Simulation summary

1. gamma-Cu3Sn [No. 225], (111)-oriented surface, top layer half a plane of Sn, then Cu: r²SCAN outer atoms move out from slab middle (Sn) -0.11 Å